{"formula": "bare TiN(100) surface", "case": "Cl atom (bonded to Ti of the surface) of the adsorbed product of the step SiCl3* → SiCl2* + Cl* (earlier: Si2Cl6 dissociates at its bond to SiCl3; SiCl3 = trichlorosilyl), adsorbed at a surface density of 0.86 × 10¹⁴ per cm²", "xc": "PBEsol ΔSCF on r²SCAN+rVV10 geometries", "remark": "not checked against measurements; the program warned about the relaxation's electronic state; the product may have lower forms", "Cl 2p3/2 BE shift (after adding the work function of the surface without adsorbates, reference: Cl attached to Si in Si₂Cl₆ vapor) [eV]": -5.66}
{"formula": "P adsorbed on Ru(101̄0)", "case": "P areal density 1.4 nm⁻², minimum-energy site", "xc": "RPBE on rescaled rev-vdW-DF2 geometries", "remark": "the same calculation in rev-vdW-DF2 missed its lab check on pure metals", "E_ads(P) vs. PH₃(g) − 3/2 H₂(g) (exothermic if < 0) [eV]": -2.17}
{"formula": "Pd2Si", "sg": "P-62m", "case": "Fe migration by the interstitial mechanism", "xc": "optB86b-vdW on r²SCAN geometries", "remark": "not checked against measurements; the whole cell distorts, so it may depend on the cell's size", "activation energy for migration in three dimensions [eV]": 2.10, "formation energy of the highest transition state for Fe migration, referenced to bulk Fe [eV]": 3.11}
{"formula": "gas-phase reaction of SnCl₂ with HN(CH₃)₂ giving Sn(N(CH₃)₂)Cl and HCl", "xc": "CCSD(T)//ωB97X-D3(BJ)", "enthalpy change of the reaction at 298 K [kJ/mol]": 59.6}
{"formula": "θ-Al₂O₃", "sg": "C2/m, #12", "case": "H-F pair (Hᵢ–F_O), charge -1, spin 1/2, on the O site with 3 Al at a mean 1.83 Å, about C1 symmetry, nucleus: Al with 4 O at 1.78 to 1.83 Å, 2.61 Å from the atom with the most spin", "xc": "r²SCAN on HSE06 geometries", "remark": "this charge is never the stable one; the isotropic part lacks core polarization", "isotropic component of the aluminum-27 hyperfine interaction [MHz]": 185, "²⁷Al dipolar hyperfine coupling b (A_∥ = a_iso + 2b) [MHz]": 14.8}
{"formula": "Nb₂N", "sg": "P3̄1m, #162", "case": "Ta-on-Nb substitution (Ta_Nb), chemical potentials bounded by the elemental phases or spontaneous vacancy formation, competing compounds not considered", "xc": "optB86b-vdW on r²SCAN geometries", "remark": "not checked against measurements", "heat of solution of bulk tantalum at the Nb-rich limit [eV]": 0.01, "heat of solution of bulk tantalum at the N-rich limit [eV]": -1.57}
{"formula": "aqueous cleavage of the Sn-O bond of Sn(CH3)(OH)2-OSn(OH)2CH3 (a cluster model of a tin-oxo resist) by F⁻", "case": "3 additional explicit water molecules, 1 M etchant, pathway in which the metal first binds the incoming group", "xc": "ωB97M-V/C-PCM//B3LYP-D4", "remark": "this method missed its lab check; the change with temperature is unreliable; the metal has fewer neighbors than in many solids, so may react far more easily than its film; the metal may hold too few waters; ωB97M-V's barriers on metals are below measured ones; forms with a further bridge, which can be much lower, were left out", "log10 of the per-bond transition state theory rate in s⁻¹ at 80 °C in 1 M etchant": 7.3}
{"formula": "Si-site C at the (131) twin boundary in the C54 phase of TiSi₂", "case": "area per solute 0.73 nm², axis convention a < b < c", "xc": "r2SCAN", "remark": "not checked against measurements", "free-surface segregation energy from its most stable form, off the lattice sites beside an empty Si site, in bulk TiSi2 (negative if bound) (solute left where the cleavage finds it) [eV]": -1.19}